Simulation summary

## CdAl4As4S in R3m
HSE results
calculated E_g^dir: 2.42 eV
calculated E_gap with SO coupling: 2.14 eV

## brownmillerite-type Ca2Al2O5
HSE results
calculated E_g^dir: 5.30 eV

## hexagonal Y(OH)3
HSE results
calculated E_g^dir: 5.58 eV

## low-pressure Mg3BN3
r2SCANh results
calculated E_g^dir: 2.51 eV
ρ_calc: 2.42 g/cc
energy relative to the most stable decomposition products: 19 meV/atom
experimental value: density = 2.4 g/cm³ (hexagonal, Mg3BN3(I), low-pressure phase, calculated from lattice parameters)

## CaThI6 in P-31c
HSE results
calculated E_g^dir: 4.16 eV

## Sb2OSe2 in C2/m
HSE results
calculated E_g^dir: 1.54 eV

## BaAg2Se2 in P-3m1
HSE results
calculated E_g^dir: 1.61 eV
calculated E_gap with SO coupling: 1.49 eV

## GdInO3 in P63cm
HSE results
calculated E_g^dir: 3.71 eV
ρ_calc: 7.39 g/cc
energy relative to the most stable decomposition products: -9 meV/atom

## LiNO3 in R-3c
HSE results
calculated E_g^dir: 5.58 eV

## MgAl2SiN4 in Pmn21
HSE results
calculated E_g^dir: 5.80 eV

## AgCd2F5 in P3m1
HSE results
calculated E_g^dir: 2.27 eV

## CaIrF6 in R-3
HSE results
calculated E_g^dir: 2.20 eV